First-principles data

With SevenNet-0 (machine-learned potential), we obtain for iron incorporated on the copper sublattice in orthorhombic LaScCu₄ in No. 65 (site fraction 1/16) a substitutional energy of 0.8 eV.
Calculations on fluorine incorporated on the oxygen sublattice (4-fold site) in monoclinic KLaTi₂O₆ in No. 12 (site fraction 1/18) with PBEsol yield a substitutional energy of 0.6 eV.
With PET-OMat-S (machine-learned potential), we obtain for cadmium incorporated on the rhodium sublattice in hexagonal WRh₃ in No. 194 (site fraction 1/18) a substitutional energy of 1.8 eV.
Calculations on lead incorporated on the bismuth sublattice (site 2 of 2) in trigonal GeBi₄Se₇ in No. 164 (site fraction 1/12) with LDA (remark: doubtful: it includes the strain energy of another functional's geometry) yield a substitutional energy of 0.3 eV.
With PET-OMAD-S (machine-learned potential), we obtain for phosphorus incorporated on the germanium sublattice (next to 3 Si and 1 Sn) in monoclinic ordered Sn₀.₁₂₅Ge₀.₂₅Si₀.₆₂₅ in No. 6 (site fraction 1/8) a substitutional energy of 0.1 eV.
Calculations on bismuth incorporated on the tin sublattice in triclinic CdSnPSb in No. 1 (site fraction 1/10) with vdW-DF-cx (remark: doubtful: it includes the strain energy of another functional's geometry) yield a substitutional energy of 1.0 eV.
With MACE-MPA-0 (machine-learned potential), we obtain for nickel incorporated on the platinum sublattice (next to 2 Pt, 4 Si, 4 Ti and 2 Zr) in orthorhombic ordered Zr₀.₅Ti₀.₅PtSi in No. 26 (site fraction 1/8) a substitutional energy of 0.7 eV.
Calculations on silver incorporated on the cadmium sublattice (site 2 of 2) in rhombohedral AcCd₂BiO₆ in No. 146 (site fraction 1/6) with PET-OMat-S+D3(BJ) (machine-learned potential) yield a substitutional energy of 2.6 eV.
With SOGGA, we obtain for tin incorporated on the titanium sublattice (next to 3 C) in rhombohedral Ti₅Al₂C₂N in No. 166 (site fraction 1/20) (remark: doubtful: it includes the strain energy of another functional's geometry) a substitutional energy of 3.9 eV.
Calculations on Sn substituting for In (site 2 of 4) in In4N3P in P3m1 (1 in 16) with r2SCAN-L (remark: doubtful: it includes the strain energy of another functional's geometry) yield a substitutional energy of 0.8 eV.
Calculations on mercury incorporated on the zinc sublattice (site 2 of 6) in rhombohedral CdZn₆S₇ in No. 160 (site fraction 1/18) with HSE06 (remark: doubtful: it includes the strain energy of another functional's geometry) yield a substitutional energy of 1.5 eV.
Calculations on gold incorporated on the zinc sublattice in trigonal Zr₃RuZn₂ in No. 164 (site fraction 1/12) with r2SCAN+rVV10 yield a substitutional energy of -0.3 eV.
With MS-B86bl, we obtain for arsenic incorporated on the palladium sublattice (11-fold site) in trigonal Pd₂Ge in No. 157 (site fraction 1/18) (remark: doubtful: it includes the strain energy of another functional's geometry) a substitutional energy of 1.7 eV.
With BEEF-vdW, we obtain for tin incorporated on the aluminum sublattice (11-fold site) in trigonal Pt₂Al₃ in No. 164 (site fraction 1/27) a substitutional energy of 1.4 eV.
With HSE06, we obtain for tin incorporated on the tantalum sublattice (next to 4 Ga, 8 Ta and 3 Zr) in orthorhombic ZrTa₃Ga₂ in No. 42 (site fraction 1/18) a substitutional energy of 1.0 eV.
With SevenNet-l3i5 (machine-learned potential), we obtain for Se substituting for N (next to 3 Hf and 3 Zr) in Hf3Zr4TiN8 in R-3m (1 in 16) a substitutional energy of 4.2 eV.